Calculated properties

We ran ωB97M-V/SMD//B3LYP-D4 on the rupture of the Si–N bond of SiF3-N(SiH3)2 (a model cluster for silicon nitride) by a water molecule with the aid of the F⁻ anion in aqueous solution (3 further explicit waters, etchant at 1 mol/L, associative path) (remark: this method missed its lab check; the change with temperature is unreliable; another of the molecules may react from a side branch more easily; ωB97M-V's Si-N barriers are far below those from measured etch rates) and found that its effective activation Gibbs energy at 80 °C (maximum rise above the lowest preceding minimum, reactants included) is 65.6 kJ mol⁻¹ and its log₁₀(k_TST/s⁻¹) per bond (80 °C, [etchant] = 1 M) is 3.2.
When Zr-O bond breaking by OH⁻(aq) in ZrO2 modeled as a Zr(OH)F2-OZr(OH)3 cluster (3 further explicit waters, etchant at 1 mol/L, hydrolysis) is calculated with ωB97M-V/SMD//B3LYP-D4 (remark: this method missed its lab check; the change with temperature is unreliable; the metal has fewer neighbors than in many solids, so may react far more easily than its film; the metal may hold too few waters; ωB97M-V's barriers on metals are below measured ones; forms with a further bridge, which can be much lower, were left out), the effective activation Gibbs energy at 80 °C (maximum rise above the lowest preceding minimum, reactants included) is 64.2 kJ mol⁻¹ and the log₁₀(k_TST/s⁻¹) per bond (80 °C, [etchant] = 1 M) is 3.4.
We ran ωB97M-V/SMD//B3LYP-D4 on H3O⁺-promoted acid hydrolysis of the Si-F bond of the halogen-etched Si model cluster Si(SiH3)3-F in water (4 further explicit waters, etchant at 1 mol/L, associative path) (remark: this method missed its lab check; the change with temperature is unreliable; rough, as its top isn't a saddle; probably too high, as the hydronium must stay beside the bond) and found that its effective activation Gibbs energy at 80 °C (maximum rise above the lowest preceding minimum, reactants included) is 78.0 kJ mol⁻¹, its log₁₀(k_TST/s⁻¹) per bond (80 °C, [etchant] = 1 M) is 1.3, its effective activation Gibbs energy at 160 °C (maximum rise above the lowest preceding minimum, reactants included) is 90.4 kJ mol⁻¹ and its log₁₀(k_TST/s⁻¹) per bond (160 °C, [etchant] = 1 M) is 2.1.
When the reaction in water in which H2O2 oxidizes the Si–H bond of Si(SiH3)3–H (a molecular model of silicon) (no further explicit waters, etchant at 1 mol/L, one-step oxidation) is calculated with ωB97M-V/SMD//B3LYP-D4 (remark: this method missed its lab check; the change with temperature is unreliable; a closed shell was kept, though an open one is lower; B3LYP-D4 and ωB97M-V disagree, so the saddle may be misplaced; probably too high, as this functional overestimates saddles with a long O-O bond), the effective activation Gibbs energy at 80 °C (maximum rise above the lowest preceding minimum, reactants included) is 191.3 kJ mol⁻¹ and the log₁₀(k_TST/s⁻¹) per bond (80 °C, [etchant] = 1 M) is -15.4.
We ran ωB97M-V/SMD//B3LYP-D4 on the aqueous cleavage of the W-O bond of WO2(OH)-OWO2OH (a cluster model of WO3) by HF (3 further explicit waters, etchant at 1 mol/L, a path on which the metal first binds the new group) (remark: this method missed its lab check; the change with temperature is unreliable; the metal has fewer neighbors than in many solids, so may react far more easily than its film; the metal may hold too few waters; ωB97M-V's barriers on metals are below measured ones; forms with a further bridge, which can be much lower, were left out) and found that its effective activation Gibbs energy at 80 °C (maximum rise above the lowest preceding minimum, reactants included) is 57.5 kJ mol⁻¹ and its log₁₀(k_TST/s⁻¹) per bond (80 °C, [etchant] = 1 M) is 4.4.
When Si–N bond cleavage in SiF3-NHCH3 (a cluster model of SiCN) by HF together with H3O⁺ in aqueous solution (3 further explicit waters, etchant at 1 mol/L, its parts already together, associative path) is calculated with ωB97M-V/SMD//B3LYP-D4 (remark: this method missed its lab check; the change with temperature is unreliable; ωB97M-V's Si-N barriers are far below those from measured etch rates), the effective activation Gibbs energy at 80 °C (maximum rise above the lowest preceding minimum, reactants included) is 72.0 kJ mol⁻¹ and the log10 of the Eyring rate constant per bond (s⁻¹) at 80 °C and 1 M preassociated etchant is 2.2.
We ran ωB97M-V/SMD//B3LYP-D4 on the scission of the Si-N bond of Si(NH2)F2-NHSiH3 (a Si3N4 model cluster) by H2PO4⁻ in aqueous solution (3 further explicit waters, etchant at 1 mol/L, associative path) (remark: this method missed its lab check; the change with temperature is unreliable; probably overstates the barrier, as another protonated group would leave first; ωB97M-V's Si-N barriers are far below those from measured etch rates) and found that its effective activation Gibbs energy at 80 °C (maximum rise above the lowest preceding minimum, reactants included) is 41.0 kJ mol⁻¹, its log₁₀(k_TST/s⁻¹) per bond (80 °C, [etchant] = 1 M) is 6.8, its effective activation Gibbs energy at 160 °C (maximum rise above the lowest preceding minimum, reactants included) is 55.0 kJ mol⁻¹ and its log₁₀(k_TST/s⁻¹) per bond (160 °C, [etchant] = 1 M) is 6.3.
We ran ωB97M-V/SMD//B3LYP-D4 on the scission of the Si-N bond of Si(NH2)2(OH)-NHSiH3 (a Si3N4 model cluster) by OH⁻ in aqueous solution (2 further explicit waters, etchant at 1 mol/L, associative path) (remark: this method missed its lab check; the change with temperature is unreliable; ωB97M-V's Si-N barriers are far below those from measured etch rates) and found that its effective activation Gibbs energy at 80 °C (maximum rise above the lowest preceding minimum, reactants included) is 67.3 kJ mol⁻¹ and its log₁₀(k_TST/s⁻¹) per bond (80 °C, [etchant] = 1 M) is 2.9.